First-principles data

crystal & symmetry & case & theory & remark & result \\
\hline
3C-silicon carbide & F$\bar{4}$3m & Gd substituting for Si (Gd$_{Si}$), q = -1, n$_{def}$ = 1 × 10²⁰ cm⁻³, no scattering by free carriers & PBEsol (partly with r2SCAN force constants) + T-matrix and Boltzmann transport & the same calculation in r2SCAN missed its lab check on dopants that give free carriers; the defect's scattering is probably a little low; from a small supercell, whose images affect the defect strongly & mean defect-induced phonon scattering rate at 2 THz 6.4 ns⁻¹; mean defect-induced phonon scattering rate at 3 THz 770 ns⁻¹; mean defect-induced phonon scattering rate at 4 THz 150 ns⁻¹; mean defect-induced phonon scattering rate at 6 THz 72 ns⁻¹; mean defect-induced phonon scattering rate at 8 THz 100 ns⁻¹; mean defect-induced phonon scattering rate at 12 THz 78 ns⁻¹ \\
monolayer h-BN & - & etch step F2(g) → F (near the surface, with no covalent bond to it) + F (on 1 B) (F2 breaking its F-F bond), A$_{cell}$ = 1.35 nm² & r2SCAN+rVV10 & not checked against measurements; a structure isn't fully relaxed & ΔE$_{rxn}$ from isolated reactants to product -0.39 eV \\
Ga-doped wurtzite Al$_{0.67}$Sc$_{0.33}$N with Ga on 8.33% of cation sites & - & (0001)-oriented film at -2% biaxial strain, single Al$_{28}$Sc$_{16}$Ga$_{4}$N$_{48}$ special quasirandom structure & r2SCAN & the same calculation in r2SCAN+rVV10 missed its lab check & high-frequency dielectric constant perpendicular to the c axis 5.02; extraordinary component of the high-frequency dielectric tensor, E ∥ c 5.23 \\
amorphous La2Si2O7 & - & reaction La-O + H2O → La-OH + H-O of one molecule with one La-O bond, at one 2.75 Å bond picked for a low transition state, with the attacked La bonded to 8 O, and the leaving O to 1 Si and 2 La at angles of 92° and 98° to the bond, in the product & r2SCAN+rVV10 & a learned potential made the glass; other bonds change too; the attacked bond doesn't fully break; the product is barely a minimum & Bader charge on the attacked La atom 2.22 e; q$_{Bader}$(leaving O) -1.50 e; Bader charge on the O atom of the molecule -1.33 e; AIM charge on the hydrogen atom being transferred 0.63 e \\
the reaction TaCp(CO)* → Ta(Cp)* + CO* on Si-terminated TaSi2(10-12) & - & - & harmonic transition-state theory on r2SCAN+rVV10//rev-vdW-DF2 & the same calculation in rev-vdW-DF2 missed its lab check on barriers; the surface itself rearranges & log10(k$_{1}$/s⁻¹), forward step, T = 200 °C 7.7; log10(k$_{1}$/s⁻¹), forward step, T = 300 °C 8.8; log10(k$_{1}$/s⁻¹), forward step, T = 400 °C 9.5 \\
a-Si$_{3}$N$_{4}$ with an areal density of 4.3 per nm² for NH$_{2}$ and 4.3 per nm² for NH & - & reaction NH2* + MeSH → SMe* + NH3 (MeSH = methanethiol), in-plane cell area 1.16 nm² & HSE06-D3(BJ)//r2SCAN+rVV10 & not checked against measurements; its edge-sharing tetrahedra may be unusually reactive; one patch of a glass that a learned potential made; the slab has a lower form & E(adsorbed products) − E(separated reactants) -0.75 eV; overall reaction energy, separated reactants to separated products -0.17 eV; energy of desorption of the volatile product 0.58 eV \\
α-cristobalite SiO$_{2}$(101) with 4.9 Q³ silanols/nm² & - & N atom (in C6H20HfLaN3O2; bonded to 2 C and Hf; one of 2 alike) of the adsorbed product of the step La-O-H* + Hf(NMe2)4 → La-O-Hf(NMe2)3* + HNMe2 (earlier: LaCp3 binds at O-H and loses Cp as CpH, then H2O replaces the grafted group's Cp with OH, releasing CpH (twice)), adsorbed at an areal density of 0.61/nm² & r2SCAN ΔSCF on r2SCAN+rVV10 geometries & not checked against measurements; the product may have lower forms & initial-state contribution to ΔCEBE(N 1s) w.r.t. N bonded to 2 C and Hf in an isolated Hf(NMe2)4 molecule 0.78 eV \\
polar orthorhombic (Pca21) Hf$_{0.5}$Zr$_{0.5}$O$_{2}$ with Ce on 6.25% of the cation sites & - & (001)-oriented film at -3% biaxial strain, single Hf$_{15}$Zr$_{15}$Ce$_{2}$O$_{64}$ special quasirandom structure & r2SCAN & not checked against measurements & a-axis length 5.127 Å; b lattice parameter 4.926 Å; c-axis lattice parameter 5.213 Å \\